Simulation summary

amorphous In-Ga-Zn-O (In:Ga:Zn = 5:1:3), In atom (bonded to 5 O; 3.38 Å from the defect) at interstitial H (charge -1; as H on metal; nearest metals In at 1.8 Å, In at 1.9 Å, Zn at 2.7 Å, Zn at 3.4 Å and In at 3.4 Å); r2SCAN (remark: such values missed their lab check, which had only other elements; a learned potential made the glass; usually not the lowest form at this charge; includes a lasting rearrangement of the glass); quadrupole coupling C_Q of ¹¹⁵In: 178 MHz; field-gradient asymmetry η: 0.84
a-In-Ga-O (cation ratio In:Ga = 1:1), In atom (with a share of the trapped electrons; neighbours O at 2.20, 2.27, 2.37 and 2.40 Å; nearest metal Ga at 3.19 Å; 1.95 Å from the defect) at an O vacancy (charge 0; the missing O was bonded to 2 In and 2 Ga; nearest metals In at 2.0 Å, Ga at 2.0 Å, Ga at 2.4 Å, In at 2.9 Å and In at 3.4 Å); HSE06 on r²SCAN geometries (remark: such values missed their lab check, which had only other elements; a learned potential made the glass); quadrupole coupling C_Q of ¹¹⁵In: 170 MHz; field-gradient asymmetry η: 0.58
a-In-Ga-O (cation ratio In:Ga = 1:2), In atom (bonded to 5 O at 2.10 to 2.26 Å), pristine structure from quench run 8; r2SCAN (remark: such values missed their lab check, which had only other elements; a learned potential made the glass); quadrupole coupling C_Q of ¹¹⁵In: 151 MHz; field-gradient asymmetry η: 0.84
In2O3 with an amorphous structure, In atom (bonded to 6 O at 2.12 to 2.33 Å), pristine structure from quench run 5; r2SCAN (remark: such values missed their lab check, which had only other elements; a learned potential made the glass); quadrupole coupling C_Q of ¹¹⁵In: 120 MHz; field-gradient asymmetry η: 0.54
a-In-Zn-O (cation ratio In:Zn = 5:1), In atom (bonded to 5 O; 3.98 Å from the defect) at an O vacancy holding one H (charge +1; as H on metal; the missing O was bonded to 3 In; nearest metals In at 1.9 Å, In at 2.0 Å, In at 2.1 Å, In at 3.6 Å and In at 3.7 Å); HSE06 on r²SCAN geometries (remark: such values missed their lab check, which had only other elements; a learned potential made the glass); quadrupole coupling C_Q of ¹¹⁵In: 276 MHz
amorphous In-Ga-Zn oxide (In:Ga:Zn = 4:1:1), In atom (with a share of the trapped electrons; neighbours O at 2.05, 2.19, 2.28 and 2.47 Å; nearest metal In at 2.89 Å; 5.79 Å from the defect) at interstitial H (charge -1; as a hydroxyl; nearest metals In at 2.6 Å, In at 2.7 Å, In at 2.8 Å, Zn at 3.2 Å and In at 3.2 Å); r2SCAN (remark: such values missed their lab check, which had only other elements; a learned potential made the glass; it may ionize in a larger cell; metals trap two of the electrons, and in HSE06 such forms are almost never as stable as charge +1; the sign means little, as η is near 1); quadrupole coupling C_Q of ¹¹⁵In: -305 MHz; field-gradient asymmetry η: 0.92
amorphous In-Ga-Zn-O (In:Ga:Zn = 2:3:1), In atom (bonded to 5 O at 2.05 to 2.23 Å), pristine structure from quench run 8; r2SCAN (remark: such values missed their lab check, which had only other elements; a learned potential made the glass); quadrupole coupling C_Q of ¹¹⁵In: 335 MHz; field-gradient asymmetry η: 0.46
a-In-Ga-O (cation ratio In:Ga = 2:1), In atom (bonded to 6 O at 2.08 to 2.38 Å), pristine structure from quench run 7; HSE06 on r²SCAN geometries (remark: such values missed their lab check, which had only other elements; a learned potential made the glass); quadrupole coupling C_Q of ¹¹⁵In: 282 MHz
a-In-Ga-O (cation ratio In:Ga = 3:1), In atom (bonded to 6 O at 2.18 to 2.36 Å), pristine structure from quench run 8; r2SCAN (remark: such values missed their lab check, which had only other elements; a learned potential made the glass); quadrupole coupling C_Q of ¹¹⁵In: -134 MHz; field-gradient asymmetry η: 0.76
amorphous In-Ga-Zn-O (In:Ga:Zn = 3:2:1), In atom (bonded to 6 O at 2.16 to 2.29 Å), pristine structure from quench run 3; HSE06 on r²SCAN geometries (remark: such values missed their lab check, which had only other elements; a learned potential made the glass); quadrupole coupling C_Q of ¹¹⁵In: -173 MHz
amorphous In-Ga-Zn-O (In:Ga:Zn = 10:1:1), In atom (bonded to 6 O; 3.63 Å from the defect) at interstitial H (charge -1; as a hydroxyl; nearest metals Ga at 2.7 Å, Zn at 2.7 Å, In at 2.8 Å, In at 3.0 Å and In at 3.2 Å); HSE06 on r²SCAN geometries (remark: such values missed their lab check, which had only other elements; a learned potential made the glass; it may ionize in a larger cell; metals trap two of the electrons, and in HSE06 such forms are almost never as stable as charge +1; includes a lasting rearrangement of the glass; the sign means little, as η is near 1); quadrupole coupling C_Q of ¹¹⁵In: 139 MHz
amorphous In-Ga oxide (In:Ga = 1:5), In atom (bonded to 6 O at 2.12 to 2.26 Å), defect-free, quenched sample 7; r2SCAN (remark: such values missed their lab check, which had only other elements; a learned potential made the glass); quadrupole coupling C_Q of ¹¹⁵In: -132 MHz; field-gradient asymmetry η: 0.39
a-In-Zn-O (cation ratio In:Zn = 2:1), In atom (bonded to 5 O at 2.03 to 2.24 Å), pristine structure from quench run 6; HSE06 on r²SCAN geometries (remark: such values missed their lab check, which had only other elements; a learned potential made the glass); quadrupole coupling C_Q of ¹¹⁵In: -284 MHz
a-In-Zn-O (cation ratio In:Zn = 1:1), In atom (bonded to 6 O; to 5 O without the defect; 3.76 Å from the defect) at an O vacancy holding one H (charge -1; as H on metal; the missing O was bonded to 3 In; nearest metals In at 2.1 Å, In at 2.2 Å, In at 2.3 Å, Zn at 3.1 Å and Zn at 3.2 Å); LAK on r²SCAN geometries (remark: such values missed their lab check, which had only other elements; a learned potential made the glass; it may ionize in a larger cell; metals trap two of the electrons, and in HSE06 such forms are almost never as stable as charge +1); quadrupole coupling C_Q of ¹¹⁵In: -344 MHz
low-density non-crystalline InGaZnO4 (mass density 5.24 g/cm³), In atom (bonded to 6 O; 3.45 Å from the defect) at an O vacancy with one H 2.5 Å away (charge -1; as H on metal; the missing O was bonded to 2 In and 2 Zn; the metals nearest to the vacant site are In at 1.7 Å, Zn at 1.8 Å, In at 2.1 Å, Zn at 2.3 Å and Ga at 3.4 Å); LAK on r²SCAN geometries (remark: such values missed their lab check, which had only other elements; a learned potential made the glass; it may ionize in a larger cell; metals trap two of the electrons, and in HSE06 such forms are almost never as stable as charge +1; the sign means little, as η is near 1); quadrupole coupling C_Q of ¹¹⁵In: 99 MHz
amorphous In-Ga-Zn-O (In:Ga:Zn = 2:1:3), In atom (bonded to 5 O at 2.06 to 2.28 Å), pristine structure from quench run 4; r2SCAN (remark: such values missed their lab check, which had only other elements; a learned potential made the glass); quadrupole coupling C_Q of ¹¹⁵In: -136 MHz; field-gradient asymmetry η: 0.66
a-In-Zn-O (cation ratio In:Zn = 1:2), In atom (bonded to 4 O and 1 H; to 5 O without the defect; 1.84 Å from the defect) at an O vacancy with one H 2.6 Å away (charge -1; as H on metal; the missing O was bonded to 2 In and 1 Zn; the metals nearest to the vacant site are Zn at 1.7 Å, In at 1.7 Å, In at 1.9 Å, In at 3.2 Å and Zn at 3.7 Å); LAK on r²SCAN geometries (remark: such values missed their lab check, which had only other elements; a learned potential made the glass; metals trap two of the electrons, and in HSE06 such forms are almost never as stable as charge +1); quadrupole coupling C_Q of ¹¹⁵In: -189 MHz
amorphous In-Ga-Zn-O (In:Ga:Zn = 5:1:6), In atom (bonded to 5 O at 2.05 to 2.39 Å), pristine structure from quench run 6; HSE06 on r²SCAN geometries (remark: such values missed their lab check, which had only other elements; a learned potential made the glass); quadrupole coupling C_Q of ¹¹⁵In: -127 MHz
amorphous In-Ga-Zn-O (In:Ga:Zn = 2:1:2), In atom (bonded to 6 O; 3.85 Å from the defect) at an O vacancy holding one H (charge +1; as H on metal; the missing O was bonded to 1 In, 1 Ga and 1 Zn; nearest metals Ga at 1.9 Å, Zn at 2.2 Å, Zn at 2.7 Å, In at 3.0 Å and Ga at 3.7 Å); LAK on r²SCAN geometries (remark: such values missed their lab check, which had only other elements; a learned potential made the glass; the sign means little, as η is near 1); quadrupole coupling C_Q of ¹¹⁵In: -155 MHz
amorphous In-Ga-Zn oxide (In:Ga:Zn = 3:1:1), In atom (bonded to 6 O; 3.76 Å from the defect) at interstitial H (charge -1; as a hydroxyl; nearest metals Ga at 2.5 Å, In at 2.7 Å, Ga at 2.7 Å, In at 2.9 Å and Ga at 3.1 Å); r2SCAN (remark: such values missed their lab check, which had only other elements; a learned potential made the glass; it may ionize in a larger cell; metals trap two of the electrons, and in HSE06 such forms are almost never as stable as charge +1; includes a lasting rearrangement of the glass); quadrupole coupling C_Q of ¹¹⁵In: 100 MHz; field-gradient asymmetry η: 0.83